Simulation summary

Within PBEsol, Al4SiGe3O14 [R-3m, rhombohedral] is found to have a mean atomic volume of 9.1 Å3/atom.
Within optPBE-vdW, TiRu2IrAl2 [Cmmm, orthorhombic] is found to have a mean atomic volume of 14.1 Å3/atom.
Within r2SCAN, Ir3In2Al [P4/mmm] (+3.6% biaxial strain in the (001) plane) is found to have a mean atomic volume of 16.0 Å3/atom.
Within PBEsol, GaAlAsSb [Pmm2, orthorhombic] (biaxial ε∥ = -1.6%, (001) plane) is found to have a mean atomic volume of 25.3 Å3/atom.